{"formula": "intermetallic Sc2RhGa8", "sg": "Cmmm", "case": "Y_Sc, 1/6 substitution", "xc": "DFT-LDA", "electronic density of states near the Fermi level (within about 0.4 eV) [states/eV per atom]": 0.335}